Task: estimate the r2SCAN+rVV10 result for ZnGeIn$_2$O$_5$ (#156).
Answer: atomic volume 12.5 Å^3/atom